First-principles data

Pd$_2$Ca$_2$Ge (100) surface [C2/c, monoclinic], 9.4 Å thick film by HSE06 → near-Fermi-level density of states (DOS, window half-width ≈ 0.2 eV) 0.360 states/eV per atom
YRuRhSn [F-43m], (110) surface, 4.6 Å film by r2SCAN (remark: doubtful) → near-Fermi-level density of states (DOS, window half-width ≈ 0.2 eV) 0.675 states/eV per atom
Ga$_2$Zn$_4$Y (110) surface [Cmmm, orthorhombic], 11.6 Å thick film by MGGAC → near-Fermi-level density of states (DOS, window half-width ≈ 0.2 eV) 0.329 states/eV per atom
PtTi$_2$ScN [I4/mcm, tetragonal] by r²SCAN+SOC → near-Fermi-level density of states (DOS, window half-width ≈ 0.2 eV) 0.360 states/eV per atom
CuAu$_3$ [Pm$\bar{3}$m, cubic] by OFR2 (remark: doubtful) → near-Fermi-level density of states (DOS, window half-width ≈ 0.2 eV) 0.253 states/eV per atom
Au$_5$Pd$_6$Fe (010) surface [Cmmm, orthorhombic], 17.9 Å thick film by PBEsol → near-Fermi-level density of states (DOS, window half-width ≈ 0.2 eV) 0.654 states/eV per atom, degree of spin polarisation around E$_F$ -20.06 %, maximum local spin moment 3.411 μB
GaInCa$_3$ (001) surface [Cmcm, orthorhombic], 5.3 Å thick film by HSEsol → near-Fermi-level density of states (DOS, window half-width ≈ 0.2 eV) 0.472 states/eV per atom
NbCo2B2 [Cmc21], (010) surface, 14.2 Å film by PBEsol → near-Fermi-level density of states (DOS, window half-width ≈ 0.2 eV) 0.733 states/eV per atom
ordered PdIn$_{0.5}$Ga$_{0.5}$ (10$\bar{1}$0) surface [P6$_3$/mmc, hexagonal], 10.8 Å thick film by r2SCAN → near-Fermi-level density of states (DOS, window half-width ≈ 0.2 eV) 0.361 states/eV per atom
Ni$_2$BaSi (10$\bar{1}$0) surface [P6$_3$/mmc, hexagonal], 13.9 Å thick film by HSE06 → near-Fermi-level density of states (DOS, window half-width ≈ 0.2 eV) 0.575 states/eV per atom
BaTiRhP₂ (100) [I-4m2], 7.9 Å film by HSE06 → near-Fermi-level density of states (DOS, window half-width ≈ 0.2 eV) 0.239 states/eV per atom
Ti2AgAl3 [P3m1], (11-20) surface, 4.4 Å film by r2SCAN → near-Fermi-level density of states (DOS, window half-width ≈ 0.2 eV) 0.836 states/eV per atom
ordered Mg$_{0.5}$Zn$_{0.5}$La (110) surface [P4/mmm, tetragonal], 5.3 Å thick film by r²SCAN+SOC → near-Fermi-level density of states (DOS, window half-width ≈ 0.2 eV) 0.838 states/eV per atom
Pt$_5$Co (10$\bar{1}$0) surface [P$\bar{6}$2m, hexagonal], 16.4 Å thick film by r2SCAN (remark: doubtful) → near-Fermi-level density of states (DOS, window half-width ≈ 0.2 eV) 0.976 states/eV per atom, degree of spin polarisation around E$_F$ -36.52 %
Y$_4$Mg$_5$Ca [P4/mmm, tetragonal] by PBEsol → near-Fermi-level density of states (DOS, window half-width ≈ 0.2 eV) 1.091 states/eV per atom, VRH shear modulus G 21.24 GPa, modulus of elasticity (Hill average) 54.01 GPa, stiffness matrix element C11 52.44 GPa, stiffness matrix element C12 32.70 GPa, stiffness matrix element C13 33.39 GPa
PtPdGe (100) surface [P4/nmm, tetragonal], 3.8 Å thick film by MS-B86bl (remark: doubtful) → near-Fermi-level density of states (DOS, window half-width ≈ 0.2 eV) 0.406 states/eV per atom